Formula; System; Theory; Remark; C_Q (e²qQ/h) of ¹⁷O [MHz]
InGaZnO4 (amorphous, quench rate = 3 K/ps); "O atom (bonded to 3 In and 1 Zn; 3.13 Å from the defect) at an O vacancy (charge +2; the missing O was bonded to 1 In, 1 Ga and 2 Zn; nearest metals Ga at 1.9 Å, In at 2.1 Å, Zn at 2.5 Å, Zn at 2.5 Å and In at 3.7 Å)"; LAK on r²SCAN geometries; "such values missed their lab check; a learned potential made the glass"; 1.44